Relaxed structures from a DFT study of the aqueous cleavage of the Ge-O bond of Ge(OH)3-OSiH3 (a cluster model of SiGe's oxide) by HF2⁻; 4 further explicit waters

They can include metastable forms and fragments. Learned potentials proposed many of the starting structures.

The reactants' complex (2 F, 1 Ge, 15 H, 8 O and 1 Si atoms, charge -1, singlet), relaxed in B3LYP-D4 in a continuum of water:
27
pbc="F F F"
O 2.499 -0.652 -0.868
Ge 1.161 -0.607 0.28
O 0.616 1.041 0.675
O -0.16 -1.626 -0.319
O 1.796 -1.274 1.786
Si 1.756 -0.916 3.397
F -0.227 2.253 -1.516
F -2.142 1.115 -2.056
O -1.673 1.067 2.242
O -2.555 -0.525 0.138
O -0.726 -1.109 -3.048
O 1.459 0.64 -3.02
H 2.222 -0.194 -1.71
H 0.308 1.535 -0.131
H -1.063 -1.26 -0.081
H 2.503 0.336 3.672
H 2.394 -2.046 4.111
H 0.356 -0.755 3.862
H -1.232 1.681 -1.8
H -0.806 1.107 1.775
H -1.496 0.553 3.045
H -2.523 0.095 -0.621
H -2.368 0.035 0.927
H -0.478 -1.437 -2.156
H -1.346 -0.381 -2.845
H 0.75 -0.021 -3.199
H 0.975 1.343 -2.537

The products' complex (2 F, 1 Ge, 15 H, 8 O and 1 Si atoms, charge -1, singlet), relaxed in B3LYP-D4 in a continuum of water:
27
pbc="F F F"
O 1.612 3.725 -0.481
Ge 0.541 2.296 -0.298
O 0.114 1.303 -1.743
O -0.01 1.805 1.348
O -1.728 -1.587 0.54
Si -3.071 -0.621 0.488
F 2.046 1.245 -0.074
F -0.987 3.344 -0.528
O 0.18 -0.807 2.171
O 2.141 -2.804 -1.244
O 2.633 -1.215 0.969
O -0.155 -1.454 -1.768
H 1.073 4.518 -0.631
H 2.512 -0.327 0.573
H -0.882 2.189 1.533
H -4.116 -1.375 -0.243
H -2.797 0.65 -0.229
H -3.544 -0.299 1.858
H 0.001 -0.481 -1.773
H -0.714 1.633 -2.128
H 0.134 0.155 1.951
H 1.053 -1.084 1.799
H -0.729 -1.592 -0.983
H 2.511 -1.836 0.211
H 1.884 -3.713 -1.029
H 1.289 -2.342 -1.469
H -0.99 -1.331 1.179

An intermediate (2 F, 1 Ge, 15 H, 8 O and 1 Si atoms, charge -1, singlet), relaxed in B3LYP-D4 in a continuum of water:
27
pbc="F F F"
O -2.576 1.276 -1.056
Ge -0.955 0.908 -0.356
O 0.24 0.003 -1.364
O -0.398 1.617 1.205
O -1.625 -0.621 0.506
Si -2.965 -1.527 0.253
F 2.665 -0.31 1.716
F -0.297 2.496 -1.17
O 2.702 0.607 -0.484
O 0.449 -1.98 1.716
O 0.399 -2.732 -0.94
O 2.194 3.272 -0.569
H -2.525 2.073 -1.606
H 0.196 -0.974 -1.224
H 2.187 3.71 0.296
H -4.2 -0.842 0.718
H -3.142 -1.881 -1.181
H -2.814 -2.785 1.029
H 1.247 3.078 -0.765
H 1.821 0.347 -0.876
H 2.691 0.116 0.75
H 1.213 -1.368 1.765
H -0.304 -1.425 1.406
H 1.253 -3.045 -1.275
H -0.635 1.01 1.924
H 0.528 -2.62 0.033
H 2.653 1.599 -0.451

An intermediate (2 F, 1 Ge, 15 H, 8 O and 1 Si atoms, charge -1, singlet), relaxed in B3LYP-D4 in a continuum of water:
27
pbc="F F F"
O -0.995 -1.288 -1.376
Ge -1.103 0.467 -1.136
O 0.312 0.546 0.254
O -0.06 1.603 -2.068
O -2.194 1.091 0.139
Si -3.77 1.576 0.068
F -2.445 0.585 -2.409
F 2.6 -0.487 -0.048
O 1.157 -2.66 -0.392
O 2.605 -1.135 2.515
O 2.569 0.63 -2.499
O -0.076 -0.614 2.579
H -0.224 -1.728 -0.937
H 0.054 0.147 1.142
H -0.498 1.83 -2.904
H -3.951 2.727 -0.851
H -4.134 2 1.442
H -4.672 0.474 -0.347
H 0.888 -0.809 2.705
H 1.007 -3.022 0.494
H 1.786 -1.906 -0.257
H 2.709 -0.858 1.568
H 3.161 -0.526 3.023
H 2.691 0.192 -1.627
H 1.663 1 -2.432
H 1.233 0.17 0.056
H -0.314 -0.007 3.297
